DFT results

When In3P2As [Pmn21] is calculated with LDA, the energy of formation is -0.22 eV/atom. We ran PBEsol on HfIrGa [F-43m, no. 216] (remark: without LO-TO splitting) and found that its top optical phonon is 166 cm-1. We ran MACE-MPA-0 (machine-learned potential) on Ga2AlBSb4 [P3m1, no. 156] ((0001) plane strained biaxially by -1%) and found that its volume is 26.4 Å³/atom. When AgAuAl2O4 [P-6m2, no. 187] ((1+1) SL) is calculated with r²SCAN, the mean electron mass is 0.56 m_e. When AlSiP [P3m1] (-4.5% biaxial strain in the (0001) plane) is calculated with r²SCAN (remark: without LO-TO splitting), the top optical phonon is 544 cm-1. We ran HSE06 on GaB3N3As [R3m, no. 160] and found that its theoretical band gap is 0.00 eV. We ran DD-RSH-CAM on Li2CdSnSe2Te2 [C2, no. 5] (fixed Li2CdGeSe2Te2 cell) and found that its theoretical smallest direct gap is 2.237 eV. When Mg4ZnS5 [R3m] is calculated with r2SCAN+D4, the mean electronic relative permittivity is 4.068, the long-wavelength refractive index (mean over directions) is 2.017 and the birefringence (extraordinary less ordinary index) is -0.024. When ordered Ta0.5Nb0.5VN2 [Pmm2, no. 25] is calculated with HSE06, the energy of formation is -1.28 eV/atom. We ran HSE06 on CaZrHf2O7 [C2, no. 5] ((001) plane strained biaxially by -1%) and found that its theoretical smallest direct gap is 6.324 eV, its energy relative to the unstrained cell is 1.961 meV/atom and its mean in-plane stress, positive in tension is -2.056 GPa. When BiSb5O8S [P1] is calculated with optPBE-vdW, the volume is 18.4 Å³/atom. We ran r²SCAN on PdIn [Pm-3m, no. 221] (+0.8% strain applied along the [110] axis) and found that its lowest optical phonon at the zone centre (negative if imaginary) is 135.4 cm⁻¹.